According to HSE06, In3BN4 [Imm2, orthorhombic] (remark: doubtful: the result may have an error that comes from the set-up or the analysis) has an average distance from the In site to the atoms in its nearest-neighbour shell of 2.189 Å.
According to r2SCAN, In4PAsBiSb [Pm, monoclinic] has an average distance from the In site to the atoms in its nearest-neighbour shell of 2.733 Å.
According to r2SCAN, In2Al4N3As3 [Cm] (remark: doubtful: the result may have an error that comes from the set-up or the analysis) has an average distance from the In site to the atoms in its nearest-neighbour shell of 2.372 Å.
According to r2SCAN, Co2CuIn4 [C2/m] has an average distance from the In site to the atoms in its nearest-neighbour shell of 2.949 Å.
According to r²SCAN+D3(BJ), In6S2Se2Te5 [C2/m] has an average distance from the In site to the atoms in its nearest-neighbour shell of 2.887 Å.
At the r2SCAN level, CoIn2Si2 [C2/m, monoclinic] shows an average distance from the In site to the atoms in its nearest-neighbour shell of 3.016 Å.
At the r2SCAN level, In4SiO8 [C2/m, monoclinic] shows an average distance from the In site to the atoms in its nearest-neighbour shell of 2.122 Å.
According to PBEsol, CoNi2Ag3In6 [Pm, monoclinic] has an average distance from the In site to the atoms in its nearest-neighbour shell of 2.976 Å.
According to PBEsol, YMn3In9 [C2/m, monoclinic] has an average distance from the In site to the atoms in its nearest-neighbour shell of 3.141 Å.